1. (211)-oriented cubic Pt6FeMg surface [Fm-3m, cubic]: r²SCAN surface energy 2.0 J/m2